Simulation summary

[HISS] a Si dangling bond (backed by two O and one Si) with Al in place of the Si near the interface of SiO2 on Si(001) (model 2), 0.9 Å into the amorphous SiO2 from interface 1 (remark: one site in one model; the defect moves or rebonds away from this site; a hybrid's energy for a metal is a doubtful reference; not checked against measurements): passivation reaction energy (negative if exothermic) exchanging atoms with fcc Al and Si (Fermi level at mid-gap of Si) = -1.44 eV
[ωB97M-V//ωB97X-D3(BJ)] gas-phase dissociative ionization e⁻ + ScCp2(SiH3) → ScCp(SiH3) + Cp⁺ + 2 e⁻ (remark: not checked against measurements): thermodynamic threshold (T = 0 K) = 12.70 eV
[r2SCAN] B substituted at the Ru position in non-crystalline Ru80P20, averaged over sites (remark: a learned potential made the glass): Q_B(B) = -0.09 e, QTAIM atomic volume of B = 8.1 Å³, on-site magnetic moment of B = 0 μB, NN distance around B = 2.12 Å
[r2SCAN+rVV10] AlN with dual cation substitution by Li (12.5%) and P (12.5%) in the layered-hexagonal (h-BN-type) phase, layers held planar, zero pressure, one Al36Li6P6N48 SQS: effective coordination number of N = 4.0, mean bond length at N sites = 1.883 Å
[r2SCAN+rVV10] Zr2Al2O7 (amorphous), one Ar atom, energetically preferred site in one glass model, centered 1.58 Å from the nearest atom of the unperturbed network, closest approach Ar–O at 2.54 Å (remark: not checked against measurements; a learned potential made the glass; bonds of the glass change): solution energy (relative to the free gas, negative if bound) = 2.15 eV, vibrational zero-point contribution to the solution energy E_sol = 0.03 eV
[PW6B95-D3(BJ)//ωB97X-D3(BJ)] InCl3 + HN(CH3)2 → In(N(CH3)2)Cl2 + HCl (protonolysis, gas phase): H(products) − H(reactants) at 298 K = 89.9 kJ/mol
[HSE06] Ga vacancy near the GaN(1-100)/SiO2 interface, GaN side of interface 1, depth 6.3 Å, 4 N first neighbours (remark: one site in one model; a metastable level; a broken-symmetry spin state; this method missed its lab check): vertical trap level above E_V of GaN, charge state +1 → 0 = 1.07 eV, energy gained by relaxing the defect in charge state 0 from the geometry of charge state +1 = 0.36 eV, vertical trap level above E_V of GaN, charge state 0 → +1 = 0.36 eV, energy gained by relaxing the defect in charge state +1 from the geometry of charge state 0 = 0.36 eV, mass-weighted displacement ΔQ between charge states +1 and 0 = 1.8 amu^½ Å
[r2SCAN] HfZrO4 (P21), Ba(Zr) center, chemically ordered alloy (remark: this charge state isn't settled): Ba–O nearest-neighbour bond length for charge +1 = 2.45 Å, off-center distance of the Ba dopant, charge state +1 = 0.43 Å
[DD-RSH-CAM] luzonite Ga3AlAs4 (P-43m), W(Ga) center, chemically ordered alloy (remark: spin-orbit coupling matters here, and is left out; less sure for a partly filled d or f shell): transition level ε(+/0) measured from the VBM = 1.06 eV, transition level ε(+/0) measured down from the CBM = 0.83 eV, transition level ε(0/-) measured from the VBM = 1.60 eV, transition level ε(0/-) measured down from the CBM = 0.29 eV
[r2SCAN+rVV10] antipolar orthorhombic (Pbca) Hf0.5Zr0.5O2 with Ga on 9.38% of the cation sites and V on 9.38% of the cation sites, stress-free, one quasi-random Hf13Zr13Ga3V3O64 cell (remark: not checked against measurements): short lattice constant of the pseudocubic cell = 4.960 Å, b_pc (a_pc ≤ b_pc ≤ c_pc) = 5.029 Å, maximum pseudocubic lattice parameter = 5.195 Å
[DD-PBE0 on HSE06 geometries] MgO, N(O)-Ti(Mg) pair, q = 0, S = 1/2, near-C4v symmetry: total net spin on magnesium atoms = 0.01 electrons, total net spin on nitrogen atoms = -0.03 electrons, total net spin on oxygen atoms = 0.11 electrons, total net spin on titanium atoms = 0.91 electrons
[r2SCAN on HSE06 geometries] α-quartz SiO2 (P3221), S(O)-O(i) pair, charge -1, spin 1/2, about C1 symmetry, nucleus: O with 2 Si at 1.59 to 1.77 Å, part of the defect, 2.4 Å from the atom with the most spin (remark: this charge is never the stable one; the sign means little, as η is near 1): oxygen-17 quadrupole coupling constant (QCC) = 4.14 MHz
[HSE06 ΔSCF on r2SCAN geometries] non-crystalline In–Ga–Zn oxide with [In]:[Ga]:[Zn] = 2:1:3, Ga atom (neighbours O at 1.80, 1.87 and 1.88 Å; H at 1.61 Å; nearest metal Zn at 2.88 Å; 1.61 Å from the defect) at interstitial H (charge -1; as H on metal; nearest metals Ga at 1.6 Å, In at 2.1 Å, In at 2.9 Å, Zn at 3.4 Å and Ga at 3.7 Å) (remark: not checked against measurements; a learned potential made the glass; usually not the lowest form at this charge; includes a lasting rearrangement of the glass; without the cell's charged background, about 0.2 eV higher per unit of positive charge): core-electron binding energy shift ΔCEBE of Ga 2p from the Ga mean in the defect-free film = 0.29 eV
[PBE0-D3(BJ)/SMD//B3LYP-D4] Si–N bond cleavage by H3PO4 together with H3O⁺ in the silicon nitride cluster model Si(NHSiH3)(NH2)2-NH2 in aqueous solution, microsolvated by 3 additional H2O, c(preassociated etchant) = 1 mol/L, competing associative path, not the lowest path found (remark: this method missed its lab check; ωB97M-V's Si-N barriers are far below those from measured etch rates): ΔG‡(25 °C, largest rise from reactants or any earlier minimum) = 41.3 kJ/mol
[r2SCAN] non-crystalline In–Ga–Zn oxide with [In]:[Ga]:[Zn] = 1:4:1, Zn atom (bonded to 4 O; 2.73 Å from the defect) at an O vacancy holding one H (charge +1; as H on metal; the missing O was bonded to 2 Ga; nearest metals Ga at 1.8 Å, Ga at 2.4 Å, Zn at 2.7 Å, Ga at 2.9 Å and Zn at 3.0 Å) (remark: such values missed their lab check; a learned potential made the glass): ⁶⁷Zn C_Q = -22.4 MHz, quadrupolar asymmetry parameter η_Q = 0.67
[r2SCAN ΔSCF] CaF2 (Fm-3m), Na on Ca's site next to interstitial H, charge 0, atom: Ca with 8 F at 2.24 to 2.48 Å and 1 H at 2.31 Å, 2.3 Å from the defect (remark: such values missed their lab check, which had only other elements): Ca 2p core-level shift relative to the perfect crystal = 0.22 eV, initial-state term of ΔE_B(Ca 2p) (defective minus perfect crystal) = 0.27 eV, final-state contribution to the Ca 2p core-level shift relative to the perfect crystal = -0.05 eV
[PBEsol on r2SCAN geometries] cubic RuSi (Pm-3m), Ti(Ru) center (remark: not checked against measurements): solution energy of Ti relative to bulk Ti and bulk Ru = 1.23 eV
[transition-state theory with Eckart tunneling on ωB97M-V//ωB97X-D3(BJ)] the gas-phase protolysis Pt(CH3O)2F4 + CH3OH → Pt(CH3O)3F3 + HF (remark: this method missed its lab check on rates; strong spin-orbit coupling is left out): log₁₀ of the second-order rate constant (cm³ molecule⁻¹ s⁻¹) in the infinite-pressure limit at 100 °C = -20.8, log₁₀ of the second-order rate constant (cm³ molecule⁻¹ s⁻¹) in the infinite-pressure limit at 200 °C = -19.3, log₁₀ of the second-order rate constant (cm³ molecule⁻¹ s⁻¹) in the infinite-pressure limit at 300 °C = -18.2, log₁₀ of the second-order rate constant (cm³ molecule⁻¹ s⁻¹) in the infinite-pressure limit at 400 °C = -17.5
[G0W0@ωB97X-D3(BJ)//ωB97X-D3(BJ)] gaseous ZnMe(dmae), name: (2-dimethylaminoethoxo)(methyl)zinc (remark: not checked against measurements): vertical ionization energy from occupied level 8 (counted from the HOMO, degenerate levels as one) = 13.9 eV, vertical ionization energy from occupied level 9 (counted from the HOMO, degenerate levels as one) = 14.6 eV, vertical ionization energy from occupied level 10 (counted from the HOMO, degenerate levels as one) = 14.7 eV, vertical ionization energy from occupied level 11 (counted from the HOMO, degenerate levels as one) = 15.0 eV, vertical ionization energy from occupied level 12 (counted from the HOMO, degenerate levels as one) = 15.8 eV, vertical ionization energy from occupied level 13 (counted from the HOMO, degenerate levels as one) = 15.8 eV
[harmonic transition-state theory on rev-vdW-DF2] reaction H2* + O* → OH* + H* on Si-terminated Mo3Si(110) precovered with 14.8 Si per nm², slab cell with a surface area of 1.35 nm² (remark: this method missed its lab check on clean surfaces' barriers; the surface itself rearranges; the layer has a lower arrangement that the search missed; the barrier may be too high, as the path starts above the reactants' lowest state; a lower path, on which other bonds change too, may exist): log10 of the forward rate constant in s⁻¹ at 200 °C, per site at unit coverages = -11.8, log10 of the forward rate constant in s⁻¹ at 300 °C, per site at unit coverages = -8.2, log10 of the forward rate constant in s⁻¹ at 400 °C, per site at unit coverages = -5.6, log₁₀(k_−1/s⁻¹), reverse step, per site with θ = 1 for each reacting adsorbate, T = 300 °C = -0.3
[HSE06 on r2SCAN geometries] amorphous Ga-Zn-O with Ga:Zn = 1:1, O atom (bonded to 1 Ga and 2 Zn; 2.93 Å from the defect) at an O vacancy holding one H (charge -1; as H on metal; the missing O was bonded to 2 Ga and 1 Zn; nearest metals Zn at 1.7 Å, Ga at 1.9 Å, Zn at 2.5 Å, Zn at 3.0 Å and Ga at 3.1 Å) (remark: such values missed their lab check; a learned potential made the glass; metals trap two of the electrons; includes a lasting rearrangement of the glass; the sign means little, as η is near 1): C_Q (e²qQ/h) of ¹⁷O = 4.55 MHz
[r2SCAN+rVV10] adsorbed Fe monomer on Si(100)-(2×1) with one Cl at each end of every surface dimer (remark: the adatom is metastable, as it's lower once it enters or rearranges the surface; it lies within the top layers, so is no ordinary adatom): shortest interatomic distance to Si at the equilibrium adsorption site (lowest in energy) = 2.17 Å, height above the topmost atom of the clean surface at the most stable adsorption site = -2.22 Å, Bader charge in the most favourable adsorption site = -0.27 e, adatom local spin magnetic moment, magnitude, by Hirshfeld analysis at the energetically most favourable site = 1.48 μB
[rev-vdW-DF2] reaction ZrCp2Cl2* → ZrCpCl2* + (Cp)* on Al-terminated D023-ZrAl3(110) (remark: DFT didn't follow the whole path): breaking Zr-C bond distance at the TS = 2.50 Å, magnitude of the imaginary vibrational wavenumber at the saddle point, slab kept rigid = 86 cm⁻¹, q_ads(TS), net Bader charge = -0.40 e, ZPVE correction to the forward barrier height = -0.06 eV
[binary-encounter-Bethe (BEB) theory on G0W0 levels//ωB97X-D3(BJ)] gaseous MoMeCl4, name: tetrachloro(methyl)molybdenum (remark: not checked against measurements): electron-impact ionization rate constant (Maxwellian EEDF, T_e = 2 eV) = 4.7e-16 m³/s, electron-impact ionization rate constant (Maxwellian EEDF, T_e = 3 eV) = 4.3e-15 m³/s, electron-impact ionization rate constant (Maxwellian EEDF, T_e = 5 eV) = 3e-14 m³/s, electron-impact ionization rate constant (Maxwellian EEDF, T_e = 10 eV) = 1.6e-13 m³/s